Computed values

A surface Zn atom (bonded to 4 O; 2.6 Å below the adsorbate-free surface's top heavy atom) beside intact adsorbed HF on OH-terminated amorphous InGaZnO4 (6.9 OH nm⁻²) (θ = 0.86 nm⁻²) was studied in r2SCAN+rVV10 (remark: one small patch, and a learned potential made the glass; the surface is metastable, as it has a lower form; at best metastable, as a reacted form is lower; a bond of the surface opens), where its smallest bond length d(Zn–O) equals 1.89 Å and its d_max(Zn–O) equals 2.02 Å.
Within r2SCAN+rVV10, a surface Zn atom (bonded to 4 O; 1.3 Å below the adsorbate-free surface's top heavy atom; one of 3 alike) beside intact adsorbed Si2H6 on (0001)-oriented wurtzite-phase ZnO, surface-hydroxylated to 5.6 bridging OH groups/nm² (θ = 0.92 nm⁻²) (remark: the slab has an unscreened polarization field; at best metastable, as a reacted form is lower; a bond of the surface opens) is found to have a smallest bond length d(Zn–O) of 1.96 Å and a d_max(Zn–O) of 2.07 Å.